transition-state theory on r2SCAN+rVV10 (no better than guessing on published processes) gives the initial uptake of W(CO)6 after the inhibitor butanethiol (100 Pa; a layer with a one-molecule gap in each cell wherever it stays) on uncovered TiN(100) compared with amorphous SiO2 having an OH density of 4.1 nm⁻² (p_precursor = 10 Pa) (remark: this method missed its lab check on sticking probabilities; first steps on ideal surfaces, not a film's selectivity; one patch of a glass that a learned potential made; the limits are for a further step that takes 1 s or no time; the slab has a lower form; this approach missed its lab check on selectivity; uptake on TiN(100) may be too high) a lower limit of log10 of the uptake rate on TiN(100) over that on SiO2 (350 °C) of -16.6 and a upper limit of log10 of the uptake rate on TiN(100) over that on SiO2 (350 °C) of -15.4.